{"compound": "tetragonal Y2RuIr3Ga4", "space_group": "P-4m2", "method": "r2SCAN", "bare intraband plasma frequency ħω_p [eV]": 3.64, "smallest principal value of unscreened ħω_p [eV]": 2.86, "energy of the lowest-lying plasmon [eV]": 14.43, "plasmonic quality factor −ε1/ε2 at 633 nm": 0.09, "solar-weighted absorptance of an optically thick sample [%]": 41, "T_lum (film thickness 10 nm) [%]": 21}
{"compound": "Y4MgSn4", "space_group": "Pnma", "method": "r2SCAN", "atomic volume [A^3/atom]": 26.9}
{"compound": "monoclinic CaYbBr4", "space_group": "C2/m", "method": "r2SCAN+rVV10", "formation enthalpy [eV atom⁻¹]": -2.24}
{"compound": "Sr2CaBi2Cu2O8", "space_group": "Ccc2", "method": "r2SCAN+U+rVV10", "distance between the nearest copper and oxygen atoms [Å]": 1.91, "distance between the nearest bismuth and oxygen atoms [Å]": 2.01, "distance between the nearest calcium and oxygen atoms [Å]": 2.45, "distance between the nearest strontium and oxygen atoms [Å]": 2.54}
{"compound": "Pd8Si2Te", "space_group": "C2/m", "method": "r2SCAN", "remark": "metallic, and in good metals electrons carry most of the heat", "ratio of bulk to shear moduli (K/G)": 3.35, "compressional wave velocity [km/s]": 4.56, "shear-wave speed cs [km/s]": 2.11, "Debye-averaged speed of sound [km/s]": 2.37, "Debye temperature [K]": 284, "minimum lattice thermal conductivity [W/m-K]": 0.79}
{"compound": "tetragonal TiIr4Zn2Sn", "space_group": "P4/mmm", "method": "r2SCAN", "partial DOS of Ti 3d states at EF per eV and Ti atom": 0.25, "partial DOS of Ir 5d states at EF per eV and Ir atom": 0.25, "partial DOS of Zn 3d states at EF per eV and Zn atom": 0.007, "partial DOS of Sn 5s states at EF per eV and Sn atom": 0.037, "partial DOS of Sn 5p states at EF per eV and Sn atom": 0.099}
{"compound": "V6Sn2C", "space_group": "P-62m", "method": "r2SCAN", "Fermi-level density of states [per eV per atom]": 0.44}
{"compound": "orthorhombic BaLu2O4", "space_group": "Pnma", "method": "r2SCAN", "rigidity modulus [GPa]": 70.9, "Young's modulus [GPa]": 181, "Poisson's ratio": 0.28, "density [g/cm³]": 8.82, "bulk modulus [GPa]": 135, "elastic anisotropy (universal index)": 0.11}
{"compound": "monoclinic USb2S6", "space_group": "C2/m", "method": "r2SCAN+rVV10", "CBM effective mass [m0]": 3.20}
{"compound": "orthorhombic Sc2RuPtGa4", "space_group": "Amm2", "method": "r2SCAN", "plasma frequency [eV]": 4.04, "root mean square (RMS) electron velocity on the Fermi surface [×10⁵ m/s]": 4.12, "ρ·λ [×10⁻¹⁶ Ω m²]": 13.2, "ħω_p,min [eV]": 3.29, "maximum plasma energy ħω_p [eV]": 4.81, "product of bulk resistivity and mean free path (ρ0λ) along the optimal axis [×10⁻¹⁶ Ω m²]": 9.62}
{"compound": "hexagonal TbMn6Sn6", "space_group": "P6/mmm", "method": "r2SCAN", "Im ε_inter at ħω = 0.5 eV": 78, "Im ε_inter at ħω = 0.75 eV": 50, "Im ε_inter at ħω = 1 eV": 46, "Im ε_inter at ħω = 1.25 eV": 30, "Im ε_inter at ħω = 1.5 eV": 26, "Im ε_inter at ħω = 2 eV": 19}
{"compound": "Cs3K2IrO6", "space_group": "C2/m", "method": "HSE06", "calculated minimum direct energy gap [eV]": 0.97}